Calculated properties

## the gas-phase dissociative electron attachment e⁻ + MoCp(OH)2 → Mo(OH)2⁻ + Cp
CCSD(T)//ωB97X-D3(BJ) results
remark: not checked against measurements; a ground state's spin is unsure
thermodynamic threshold (T = 0 K): 2.80 eV